Relaxed structures from a DFT study of the reaction SiH2Cl2* → SiHCl2* + H* on Si-terminated CoSi2(111) precovered with 1.8 PF3 per nm²

They can include metastable forms and reference structures, such as a clean host or a free molecule. Learned potentials proposed many of the starting structures, and made any amorphous part.

A slab (Co36F6P2Si72), relaxed in rev-vdW-DF2 with the first 54 atoms held:
116
Lattice="11.3475 0 0 -5.6737 9.8272 0 0 0 30" pbc="T T F"
Si 0 2.184 6
Si 3.783 2.184 6
Si 7.565 2.184 6
Si -1.891 5.46 6
Si 1.891 5.46 6
Si 5.674 5.46 6
Si -3.782 8.735 6
Si 0 8.735 6
Si 3.783 8.735 6
Co 1.891 1.092 6.772
Co 5.674 1.092 6.772
Co 9.456 1.092 6.772
Co 0 4.368 6.772
Co 3.783 4.368 6.772
Co 7.565 4.368 6.772
Co -1.891 7.643 6.772
Co 1.891 7.643 6.772
Co 5.674 7.643 6.772
Si 0 0 7.544
Si 3.783 0 7.544
Si 7.565 0 7.544
Si -1.891 3.276 7.544
Si 1.891 3.276 7.544
Si 5.674 3.276 7.544
Si -3.783 6.552 7.544
Si 0 6.552 7.544
Si 3.783 6.552 7.544
Si 1.891 1.092 9.088
Si 5.674 1.092 9.088
Si 9.456 1.092 9.088
Si 0 4.368 9.088
Si 3.783 4.368 9.088
Si 7.565 4.368 9.088
Si -1.891 7.643 9.088
Si 1.891 7.643 9.088
Si 5.674 7.643 9.088
Co 0 0 9.861
Co 3.783 0 9.861
Co 7.565 0 9.861
Co -1.891 3.276 9.861
Co 1.891 3.276 9.861
Co 5.674 3.276 9.861
Co -3.783 6.552 9.861
Co 0 6.552 9.861
Co 3.783 6.552 9.861
Si 0 2.184 10.633
Si 3.783 2.184 10.633
Si 7.565 2.184 10.633
Si -1.891 5.46 10.633
Si 1.891 5.46 10.633
Si 5.674 5.46 10.633
Si -3.782 8.735 10.633
Si 0 8.735 10.633
Si 3.783 8.735 10.633
Si 0.012 0.019 12.187
Si 1.921 3.259 12.186
Si 5.684 3.269 12.174
Si 9.448 3.259 12.186
Si -3.752 6.534 12.188
Si 3.773 6.532 12.187
Si 0.01 6.567 12.186
Si -1.881 9.822 12.174
Si 1.904 9.82 12.174
Co 5.685 5.453 12.917
Co -3.772 8.729 12.917
Co 3.795 8.728 12.916
Co 0.01 2.211 12.963
Co 3.817 2.164 12.961
Co 7.549 2.162 12.962
Co -1.855 5.439 12.962
Co 1.872 5.438 12.963
Co 0.011 8.76 12.962
Si 1.899 1.088 13.695
Si 9.462 1.087 13.694
Si 3.789 4.363 13.695
Si 7.569 4.363 13.694
Si -1.885 7.642 13.694
Si 1.898 7.641 13.694
Si 5.68 7.64 13.681
Si 5.677 1.09 13.761
Si 0.004 4.365 13.788
Si 5.671 5.489 15.206
Si -3.81 8.723 15.205
Si 3.803 8.723 15.205
Si -0.005 2.207 15.275
Si 3.829 2.156 15.262
Si 7.51 2.157 15.264
Si -1.875 5.45 15.274
Si 1.869 5.452 15.275
Si -0.004 8.796 15.264
Co 1.886 1.095 15.992
Co 9.45 1.095 15.99
Co 3.777 4.37 15.992
Co 7.56 4.37 15.991
Co -1.896 7.646 15.991
Co 1.885 7.647 15.99
Co 5.669 7.646 15.999
Co 5.667 1.095 16.392
Co -0.006 4.371 16.391
Si 1.974 3.228 16.645
Si 9.358 3.226 16.644
Si -0.005 6.661 16.644
Si 5.668 3.397 16.667
Si 3.783 6.561 16.672
Si 7.55 6.56 16.673
Si -1.999 9.771 16.667
Si 1.985 9.773 16.668
Si 5.666 9.822 16.672
P 5.662 1.098 18.46
P -0.012 4.375 18.46
F 4.478 1.782 19.255
F 6.846 1.781 19.257
F -0.012 3.008 19.254
F -1.197 5.06 19.251
F 1.172 5.06 19.253
F -0.013 9.558 19.255
